Calculated properties

r²SCAN on r²SCAN+rVV10 geometries predicts that the reaction Si-O + H2 → Si-H + H-O of one molecule with one Si-O bond in low-density amorphous SiO2 (at one 1.64 Å bond picked for a low product, with the attacked Si bonded to 4 O, and the leaving O to 2 Si at an angle of 134° to the bond) (remark: not checked against measurements; the glass is a bond-switching model) has an energy of the molecular precursor state relative to the gas-phase molecule plus the empty glass of -0.04 eV. HSE06 on r²SCAN+rVV10 geometries gives t-phase Hf0.5Zr0.5O2 (P42/nmc) with 3.12% Ba (cation-site basis) and 1.56% compensating O vacancies (O-site basis) (clamped to the polar phase's (001) plane at -1% biaxial strain, in its own lowest orientation, one quasi-random Zr16Hf15BaO63 cell) (remark: not checked against measurements; the tetragonal cell is distorted, and is tetragonal only on average) a highest occupied electronic level measured from that of the polar Pca2_1 film, with energies lined up at the anions of -0.05 eV and a lowest unoccupied level relative to that of the polar Pca21 film, aligned at the anions of 0.04 eV. r²SCAN+rVV10 gives NO adsorbed on bare bixbyite-structured In2O3(111) (coverage 0.56 per nm², intact) (remark: a self-trapped state could be lower; the gap nearly closes, so it's sensitive to the cell and method) a length of the shortest adsorbate-to-surface O-In bond of 2.33 Å, a length of the shortest adsorbate-to-surface N-O bond of 1.29 Å and a largest change in d(N–O) from the free to the adsorbed molecule of 0.087 Å. harmonic transition-state theory on optB88-vdW//rev-vdW-DF2 gives the reaction MoCp(CO)2(NO)* → MoCp(CO)2* + NO* on Mo(321) precovered with 10.8 O per nm² (1.67 nm² cell) (remark: the same calculation in rev-vdW-DF2 missed its lab check on clean surfaces' barriers; may be too fast, as any rise to the separated fragments isn't counted) a log10 of the forward rate constant in s⁻¹ at 200 °C of 4.9, a log10 of the forward rate constant in s⁻¹ at 300 °C of 6.3, a log10 of the forward rate constant in s⁻¹ at 400 °C of 7.3 and a log10(reaction probability per collision from the gas) at 300 °C, site blocking by the layer ignored of 0.0. PBEsol on HSE06 geometries predicts that the (Al_Zr + C_O) complex in HfZrO4 [Pc] (polar orthorhombic phase, Hf and Zr in alternate (001) planes, charge 0, spin 1/2, on the O site with 1 Hf and 2 Zr at a mean 2.11 Å, about C1 symmetry, nucleus: Hf with 7 O at 2.03 to 2.84 Å and 1 C at 2.31 Å, 2.31 Å from the atom with the most spin) has an integrated spin magnetization in the atom's Voronoi volume of 0.004 electrons. r²SCAN+rVV10 gives the etch step (*N)2(*NH)SiF + HF(g) → (*N)(*NH)SiF2 + *NH (HF breaking the Si-N back bond (to *N)) on amorphous Si3N4 surface with 4.3 F/nm² and 4.3 NH/nm² (at the Si that starts bonded to F at 1.59, N at 1.69, N at 1.80 and N at 1.84 Å, whose 1.80 Å bond breaks, 1.16 nm² cell) (remark: one patch of a glass that a learned potential made; one site of one small amorphous model; the surface is metastable, as it has a lower form) a partial atomic charge (Hirshfeld) of the reacting Si in the transition structure of 0.55 e, a partial atomic charge (Hirshfeld) of the reacting F in the transition structure of -0.21 e and a partial atomic charge (Hirshfeld) of the reacting H in the transition structure of 0.09 e. binary-encounter-Bethe (BEB) theory on Hartree-Fock orbitals with an ωB97M-V threshold gives gaseous PO2F (name: fluorodioxophosphorus) (remark: not checked against measurements) a ⟨σ_ion v⟩ for Maxwellian electrons at kT_e = 2 eV of 1.9e-17 m³/s, a ⟨σ_ion v⟩ for Maxwellian electrons at kT_e = 3 eV of 2.8e-16 m³/s and a ⟨σ_ion v⟩ for Maxwellian electrons at kT_e = 5 eV of 3.1e-15 m³/s. r2SCAN gives a Zn atom (neighbours O at 1.98, 2.09 and 2.10 Å; H at 1.75 Å; nearest metal Ga at 2.74 Å; 1.68 Å from the defect) at an O vacancy holding one H (charge 0; as H on metal; the missing O was bonded to 2 Ga and 1 Zn; nearest metals Zn at 1.7 Å, Ga at 2.1 Å, Ga at 2.1 Å, Ga at 3.4 Å and Zn at 3.4 Å) in amorphous Ga-Zn-O with Ga:Zn = 1:2 (remark: a learned potential made the glass; it may ionize in a larger cell; this form is never the stable one in HSE06) a s-channel spin population in the atom's projector augmented-wave sphere of 0.008 electrons, a p-projected spin density integrated over the atomic PAW sphere of 0.012 electrons and a d-orbital spin population in the atom's PAW sphere of 0.014 electrons. HSE06 ΔSCF on r²SCAN geometries predicts that the (Mg_Si + v_C) complex in 4H-SiC (4H polytype, charge -2, on the C site with 4 Si at 1.88 to 1.90 Å and the Si site with 4 C at 1.88 to 1.89 Å, atom: Mg with 3 C at 2.10 to 2.16 Å, part of the defect) (remark: such values missed their lab check, which had only other elements; the frozen core may make Mg's shifts 10 to 20% too large) has a Mg 2p BE shift referenced to the magnesium-on-silicon defect with charge -2 of 0.92 eV. RPBE gives Al substituting for Ru at the Σ9 (221)[1-10] symmetric tilt grain boundary in CsCl-type RuAl (one antisite atom per 0.80 nm²) (remark: not checked against measurements) a segregation energy at the most stable site, relative to a substitutional site in bulk RuAl (negative = favorable segregation) of -0.72 eV. r2SCAN predicts that dissolved Mg in TiSi2 [Cmcm] (rich limits set by the pure elements or spontaneous vacancies, ignoring other compounds) (remark: this method missed its lab check) has an equilibrium activation energy Q for diffusion via Si vacancies in the Ti-rich limit, measured from its lowest-energy site of 0.80 eV and a Q (V_Si mechanism, equilibrium, Si-rich, from the most stable site) of 1.50 eV. ωB97M-V/SMD//B3LYP-D4 predicts that the aqueous oxidation of the Si-Si bond of Si(SiH3)3-SiH3 (a cluster model of silicon) by peracetic acid with HF (3 further explicit waters, etchant at 1 mol/L, its parts already together, multistep oxidation) (remark: this method missed its lab check) has a Gibbs energy change ΔG for forming the prereaction complex from the separated reactants at 25 °C of 23.3 kJ/mol, a ΔG‡(TS1) vs. separated reactants (Si–O formation + H transfer, 25 °C) of 110.6 kJ/mol, a ΔG (separated reactants → intermediate, bond uncleaved, T = 25 °C) of 96.8 kJ/mol, a Gibbs free energy of TS2 (Si–O formation, Si–Si and O–O cleavage, H transfer) relative to the separated reactants at 25 °C of 111.5 kJ/mol and a G(product complex) − G(separated reactants) at 25 °C of -447.5 kJ/mol. r²SCAN+rVV10//rev-vdW-DF2 gives the sublimation 1/2 Ga2(C4H7O3)2(Me)4(s) → GaC6H13O3(g) (C4H7O3 has SMILES COC(=O)C(C)[O-]) (molecular crystal, space group P21, 2 formula units per primitive cell) (remark: the same calculation in rev-vdW-DF2 missed its lab check on differences between like compounds) an electronic sublimation energy (no vibrational corrections) of 126.3 kJ/mol and a solid-to-gas enthalpy change at 298 K of 120.2 kJ/mol. rev-vdW-DF2 gives Al(C2H5)3 adsorption on NiAl(110) terminated by both Al and Ni, bearing 3.0 preadsorbed ethylcyclopentadienyl ligands per nm² (1.64 nm² cell) (remark: it may split as it lands) a net Bader charge of the adsorbate of -0.02 e, a work-function difference between the surface with and without the adsorbate of 0.65 eV and a harmonic ν_max of the adsorbate of 2979 cm^-1. PBEsol predicts that Cu-doped Σ9 (114)[1-10] symmetric tilt grain boundary of fcc Ir (one solute atom per 1.25 nm²) (remark: the same calculation in r2SCAN missed its lab check) has a segregation energy at the most stable site, relative to a substitutional site in bulk Ir (negative = favorable segregation) of -0.49 eV. ωB97M-V//ωB97X-D3(BJ) gives the Ga(C2H4)(C2H5)2···OH complex in the exit channel of the gas-phase abstraction reaction between Ga(C2H5)3 and atomic oxygen (triplet) (remark: not checked against measurements) a ΔH_298 with respect to the isolated reactants of -220.4 kJ/mol. r²SCAN ΔSCF on r²SCAN+rVV10 geometries gives an F atom (bonded to Si of the surface; F-surface Si 1.61 Å; one of 2 alike) of reacted ClF3 (split into Cl (on Si) and 3 × F (on Si)) on Si0.5Ge0.5(100) with every Si–Ge dimer saturated by OH (on Si) and H (on Ge), adjacent dimers in a row oppositely oriented (coverage 0.82 per nm²) (remark: not checked against measurements; one random arrangement of the alloy; other products may be lower) a F 1s chemical shift referenced to gas-phase ClF3, mean of 3 F bonded to Cl of -3.69 eV, an initial-state effect on the fluorine 1s binding-energy shift with respect to F bound to Cl in gas-phase ClF3, an average over 3 such atoms of -2.03 eV and a screening-induced part of the F 1s core-level shift relative to the average of 3 F atoms bonded to Cl in free ClF3 molecules of -1.66 eV. PBEsol on HSE06 geometries predicts that Rh on Al's site in alpha-Al2O3 [R-3c] (charge -1, spin 1/2, about C1 symmetry, nucleus: O with 4 Al at 1.81 to 2.01 Å, 4.27 Å from the atom with the most spin) (remark: the sign means little, as η is near 1) has an e²qQ/h for ¹⁷O of 2.04 MHz. PBEsol predicts that Lu2Ni2In [Cmmm] (with the a axis shorter than b) (remark: not checked against measurements) has a ρ₀λ product along a (constant mean free path approximation) of 9.53 ×10⁻¹⁶ Ω m², a ρ₀λ product along b (constant mean free path approximation) of 27.3 ×10⁻¹⁶ Ω m², a (ρ₀λ)_c, constant mean free path of 11.4 ×10⁻¹⁶ Ω m² and an orientation-averaged ρ₀λ figure of merit in the constant-mean-free-path approximation of 13.1 ×10⁻¹⁶ Ω m². r²SCAN molecular dynamics predicts that the recoil ejection of SiH2F from the surface of hydrogen-terminated silicon (110) surface (one H per topmost atom) after uptake of 3.2 HF per square nanometer (kick along the outward normal to the group SiH2F as a whole, which has 1 Si-Si bond to the surface and whose Si lies 0.95 Å below the highest atom, 1.25 nm² cell at 0 K) (remark: this method missed its lab check on differences between elements' cohesive energies; the threshold for a recoil of one of its atoms alone could be quite different) has a threshold energy for recoil ejection of 5.04 eV and a recoil threshold energy normalised by the frozen-atom removal energy of 1.66. r2SCAN predicts that a Ga atom (bonded to 4 O; 2.97 Å from the defect) at interstitial H (charge -1; as a hydroxyl; nearest metals Ga at 2.4 Å, In at 2.5 Å, Ga at 2.7 Å, Zn at 2.7 Å and In at 2.7 Å) in a-InGaZnO (In:Ga:Zn = 2:1:1) (remark: such values missed their lab check; a learned potential made the glass; metals trap two of the electrons, and in HSE06 such forms are almost never as stable as charge +1; includes a lasting rearrangement of the glass) has a ⁷¹Ga quadrupole coupling C_Q (eQV_zz/h) of -17.5 MHz and a quadrupole asymmetry parameter η of 0.40. r²SCAN on r²SCAN+rVV10 geometries gives a C atom (bonded to 3 H and B, and to Ni of the surface) of intact adsorbed BMe3 on clean NiSi(010) (Pnma setting, b the shortest axis) (coverage 0.89 per nm²) (remark: the thin slab distorts; the surface is metastable, as it has a lower form) a ground-state QTAIM charge of C of -0.66 e, a q_Bader(C) with the core hole (hole charge included) of -1.36 e and a Bader electrons gained by the adsorbate upon core-hole creation (overestimates the charge transfer) of 0.56. PBEsol ΔSCF on r²SCAN+rVV10 geometries predicts that a surface Zn atom (bonded to 2 O and 2 F, and to F of the adsorbate; 2.7 Å below the adsorbate-free surface's top heavy atom) beside reacted XeF2 (split into FXe (on O) and F (on Zn)) on fluorinated w-ZnO(10-10), 11.9 F nm⁻² (coverage 0.75 per nm²) (remark: its lab check passed, but had no case like this; the surface is metastable, as it has a lower form; other products may be lower) has a Zn 2p3/2 relative binding energy (substrate line set to zero) of 0.58 eV. PBEsol gives the band of the Co-S stretch of S bonded to C and three Co (mixed with the skeletal bend at S bonded to C and three Co; skeletal bend at Co bonded to 9 Co and S; the higher in wavenumber of 2 such; one mode per cell) at the reacting site after the step EtSH → SEt* + H* (EtSH dissociates at a bond to H) on uncovered (0001) face of cobalt (0.8 nm² cell) (remark: the product may have lower forms) a mean length of the bonds involved in the stretch of 2.137 Å. r2SCAN predicts that the Nb_Hf defect in monoclinic HfO2 (in its lowest form at each charge) (remark: not checked against measurements) has a ΔV_rel (q = +1, EF = EV) of -4.0 Å^3, a ΔV_rel (q = +1, EF = EC) of -3.1 Å^3, a sensitivity of the defect formation energy to biaxial tensile strain in the (001) plane, charge state +1, electron chemical potential at the VBM of 88 meV/% and a ∂E_form/∂ε for [100] uniaxial loading with free lateral relaxation, tensile strain positive, charge +1, Fermi energy at the VBM of 60 meV/%. r²SCAN-D4/SMD//B3LYP-D4 predicts that the aqueous cleavage of the Si-H bond of SiH(CH3)2-H (a cluster model of hydrogen-rich SiC or SiCO) by HF (3 further explicit waters, etchant at 1 mol/L, direct path with no adduct) (remark: this method missed its lab check) has a Gibbs energy change ΔG for forming the prereaction complex from the separated reactants at 25 °C of 30.4 kJ/mol, a free energy barrier measured from the isolated reactants at 25 °C for forming Si–F and breaking Si–H with 4 H transfers of 95.6 kJ/mol and a G(product complex) − G(separated reactants) at 25 °C of -61.7 kJ/mol. PBEsol on r²SCAN geometries predicts that an O vacancy (2.2 Å into the amorphous Al2O3 from the electrode's outer plane; nearest its centre are Al at 1.6 Å, Al at 1.9 Å and Al at 2.0 Å) in a stack of amorphous Al2O3 between TiN(001) electrodes (remark: atoms' shifts narrowly missed their lab check; one small model of the interface; the stack has a lower, rebuilt form) has an O 1s ΔBE due to the defect (initial state, single atom, r = 3.1 Å from the defect centre) of -0.03 eV, an initial-state ΔBE(N 1s) due to the defect (avg. of 2 atoms, 3.2 Å from defect center) of 0.01 eV, an Al 2p ΔBE due to the defect (initial state, single atom, r = 3.2 Å from the defect centre) of 0.03 eV and an O 1s ΔBE due to the defect (initial state, single atom, r = 3.3 Å from the defect centre) of -0.20 eV. HSE06 predicts that the (Cd_Ga + v_N) complex in GaN (charge +1, spin 1/2, about Cs symmetry, nucleus: Ga with 3 N at 1.89 to 1.90 Å, 3.18 Å from the atom with the most spin, mean of 2 alike) (remark: this charge is never the stable one; the isotropic part lacks core polarization) has a ⁶⁹Ga isotropic hyperfine coupling of 52.1 MHz and a ⁶⁹Ga anisotropic hyperfine parameter b (A∥ = a + 2b) of 28.2 MHz. ωB97X-D3(BJ) gives the homogeneous gas-phase protolytic reaction between Ta(CH3O)4(OH) and H2O producing Ta(CH3O)3(OH)2 and CH3OH a Ta-O distance (new bond, first product) of 1.94 Å, a Mayer bond order between the newly bonded Ta and O atoms in the first product of 1.09, a first product's Hirshfeld charge on tantalum of 0.87 e, a newly formed H–O bond distance in product 2 of 0.96 Å and a H-O Mayer BO (bond formed, product 2) of 0.98. HSE06 on r²SCAN geometries predicts that an H atom (of a hydroxyl; nearest O at 0.990 and 1.79 Å; its O has Zn at 1.98 Å (which has 4 O), Zn at 2.22 Å (5 O), In at 2.28 Å (6 O)) at interstitial H (charge -1; as a hydroxyl; nearest metals Zn at 2.1 Å, Zn at 2.4 Å, In at 2.7 Å, In at 2.8 Å and In at 2.9 Å) in amorphous In-Zn-O with In:Zn = 2:1 (remark: such values missed their lab check, which had only other elements; a learned potential made the glass; it may ionize in a larger cell; metals trap two of the electrons, and in HSE06 such forms are almost never as stable as charge +1) has a C_Q (e²qQ/h) of ²H of 0.228 MHz and a quadrupole asymmetry parameter η of 0.07. DD-r²SCAN gives Mo on Ga's site in beta-Ga2O3 [C2/m] (on the Ga site with 6 O neighbours at a mean 2.00 Å, net spin 0 μB at charge +3 and 1 μB at charge +2, in a metastable form at charge +3) (remark: from an extrapolated curve; such barriers missed their lab check, and real ones can be far lower) an electron capture barrier Eb (classical, CCD, initial charge state q = +3) of 1.69 eV. rev-vdW-DF2 gives Nb in place of one Si atom 0.6 Å below the Ni-terminated δ-Ni2Si(100) surface (axes b < a < c) (remark: this method missed its lab check on pure metals; the clean slab may be magnetic) a reaction energy ΔE for host + Nb(s) → Nb-substituted host + Si(s) of 1.75 eV.